DFT results

Q: What does r2SCAN+rVV10 give for the band of the symmetric Si-C stretch of CH3 bonded to Si (one mode per cell) at the reacting site after the step SiMe3(NMe2) → SiMe3* + NMe2* on bare Si(100), with buckled dimers (p(2×2)) (1.2 nm² cell) (remark: the product may have lower forms)?
A: The harmonic frequency is 621 cm-1 and the ν̃_harm with H replaced by ²H is 556 cm-1.

Task: estimate the r2SCAN result for B on Si's site next to interstitial H in α-quartz SiO2 [P3221] (charge 0, C1 symmetry, local vibrational mode: the 5th highest of 7, in a phonon gap) (remark: its lab check passed, but had no case like this).
Answer: harmonic vibrational frequency 948 cm-1 and ω_harm (defect B: ¹¹B → ¹⁰B) 953 cm-1

Q: What does PBEsol give for the band of the symmetric C-H stretch of CH3 bonded to Si (one mode per cell) at the reacting site after the step N-H* + SiMe2(NMe2)2 → N-SiMe(NMe2)2* + CH4 on β-Si3N4(0001) with surface densities of 6.0 nm⁻² for NH2 and 6.0 nm⁻² for NH (1.5 nm² surface cell) (remark: such values missed their lab check in r2SCAN+rVV10; the product may have lower forms)?
A: The harmonic frequency is 2938 cm-1.

Q: What does rev-vdW-DF2 give for the band of the Hf-O stretch of OH bonded to Hf (mixed with the motion of the slab's own bonds; torsion of OH bonded to Hf; one mode per cell) at the reacting site before the step O-H* + HfCl4 → O-HfCl3* + HCl on hydroxylated monoclinic HfO2(-111) slab carrying 2.3 bridging and 2.3 terminal OH groups per square nanometer (1.3 nm² surface cell) (remark: such values missed their lab check in r2SCAN+rVV10; less sure, as it couples to atoms that were held)?
A: The harmonic frequency is 527 cm-1.

Q: What does rev-vdW-DF2 give for the band of the C-C stretch of CH bonded to C and Si (one mode per cell) at the reacting site after the step C2H2(g) → C2H2* (at the two atoms of one dimer (bare Si and bare Si)) on otherwise H-covered 3C-SiC(001)-2×1 (1.5 nm² cell) (remark: the product may have lower forms)?
A: The harmonic frequency is 1439 cm-1.

Task: estimate the RPBE at r2SCAN's lattice result for fluorine at the oxygen position neighboring hydrogen in an interstitial position (F_O–H_i) in theta-Al2O3 (charge 0, at a 3-fold site of O, C1 symmetry, local vibrational mode: the 3rd highest of 3, a bend or wag of H across its bonds to Al and Al).
Answer: harmonic vibrational frequency 1172 cm-1